First-principles data

Crystal & Case & Theory & Remark & QCC C_Q for In-115 [MHz] \\
\hline
a-InGaZnO$_{4}$ (cooling rate 270 K/ps) & In atom (bonded to 6 O; 3.19 Å from the defect) at interstitial H (charge +1; as a hydroxyl; nearest metals In at 2.6 Å, In at 2.7 Å, In at 2.8 Å, Ga at 2.8 Å and Zn at 2.9 Å) & LAK on r2SCAN geometries & such values missed their lab check, which had only other elements; a learned potential made the glass; includes a lasting rearrangement of the glass & 166 \\